We ran HSE06 on r²SCAN geometries on a Zn atom (bonded to 4 O at 1.94 to 2.10 Å) (the higher in coupling of 2 such) in amorphous InGaZnO$_{4}$ with a low mass density of 5.24 g cm⁻³ (defect-free, melt-quenched sample 6) (remark: such values missed their lab check; a learned potential made the glass) and found that its ⁶⁷Zn NQCC (C_Q) is 26.8 MHz.